- hexagonal CdTe: SevenNet-0+D3(BJ) (machine-learned potential) elastic stiffness constant C44 7.33 GPa, polycrystalline Poisson's ratio ν (Hill average) 0.403, vL (polycrystal) 2.981 km s⁻¹, transverse elastic wave velocity in the polycrystal 1.199 km s⁻¹, elastic Debye temperature θD 123.8 K; vs observed: CdTe (phase not stated): Debye temperature 158 K (low-temperature limit); CdTe (zincblende, F-43m): Poisson's ratio 0.41, longitudinal speed of sound 3.4 km/s (300 K), transverse speed of sound 1.7 km/s (300 K)
- GaBSb2 (P3m1, trigonal): PET-OMAD-S (machine-learned potential) elastic stiffness constant C44 28.22 GPa, polycrystalline Poisson's ratio ν (Hill average) 0.276, calculated Vickers hardness (empirical relation) 5.426 GPa, vL (polycrystal) 4.428 km s⁻¹, transverse elastic wave velocity in the polycrystal 2.463 km s⁻¹, elastic Debye temperature θD 288.4 K
- Ti2TaAlC2 (P63/mmc): PET-OMat-S (machine-learned potential) elastic stiffness constant C44 121.3 GPa
- BaAg2O2 (P-3m1): DFT (PBE) elastic stiffness constant C44 20.40 GPa
- Pb2CdSe3 (P-3m1, trigonal): MACE-MPA-0 (machine-learned potential) elastic stiffness constant C44 22.26 GPa, polycrystalline Poisson's ratio ν (Hill average) 0.333, vL (polycrystal) 3.082 km s⁻¹, transverse elastic wave velocity in the polycrystal 1.543 km s⁻¹, elastic Debye temperature θD 170.2 K
- NaLiTa2O6 (R32, rhombohedral): SevenNet-l3i5 (machine-learned potential) elastic stiffness constant C44 75.62 GPa
- MgZn2Te3 (P3m1): MACE-MPA-0 (machine-learned potential) elastic stiffness constant C44 14.21 GPa
- RhMoAl2 (P4/mmm, tetragonal): PET-OMat-S (machine-learned potential) elastic stiffness constant C44 91.42 GPa, polycrystalline Poisson's ratio ν (Hill average) 0.323, vL (polycrystal) 6.008 km s⁻¹, transverse elastic wave velocity in the polycrystal 3.074 km s⁻¹, elastic Debye temperature θD 420.8 K
- La4Zr3O12 (R-3, rhombohedral): MACE-MPA-0 (machine-learned potential) elastic stiffness constant C44 70.78 GPa, polycrystalline Poisson's ratio ν (Hill average) 0.288, vL (polycrystal) 5.964 km s⁻¹, transverse elastic wave velocity in the polycrystal 3.252 km s⁻¹, elastic Debye temperature θD 447.0 K
- Re5As4 (I4/m, tetragonal): PET-OMAD-S (machine-learned potential) elastic stiffness constant C44 59.02 GPa
- Hf2WMo2C5 (R-3m): PET-OMat-S (machine-learned potential) elastic stiffness constant C44 199.3 GPa
- KLiSbNbO6 (R3, rhombohedral): SevenNet-l3i5+D3(BJ) (machine-learned potential) elastic stiffness constant C44 75.35 GPa, polycrystalline Poisson's ratio ν (Hill average) 0.244, vL (polycrystal) 6.791 km s⁻¹, transverse elastic wave velocity in the polycrystal 3.950 km s⁻¹, elastic Debye temperature θD 568.5 K
- TlAlPAs (P3m1): DFT (PBEsol) (remark: doubtful) elastic stiffness constant C44 23.70 GPa, polycrystalline Poisson's ratio ν (Hill average) 0.309, vL (polycrystal) 4.214 km s⁻¹, transverse elastic wave velocity in the polycrystal 2.214 km s⁻¹, elastic Debye temperature θD 252.8 K
- Hg4SeTe3 (P3m1): Stillinger-Weber (force field) elastic stiffness constant C44 13.72 GPa, polycrystalline Poisson's ratio ν (Hill average) 0.346, vL (polycrystal) 2.819 km s⁻¹, transverse elastic wave velocity in the polycrystal 1.369 km s⁻¹, elastic Debye temperature θD 143.8 K
- Pd4GeSi3 (R3, rhombohedral): SevenNet-0 (machine-learned potential) elastic stiffness constant C44 12.39 GPa
- purple plague (AuAl2): r2SCAN meta-GGA elastic stiffness constant C44 57.78 GPa, polycrystalline Poisson's ratio ν (Hill average) 0.331, vL (polycrystal) 4.839 km s⁻¹, transverse elastic wave velocity in the polycrystal 2.432 km s⁻¹, elastic Debye temperature θD 309.6 K; vs observed: Debye temperature 297 K (CaF2 type, calorimetric, from 1.4-4.2 K heat capacity, low-temperature calorimetry)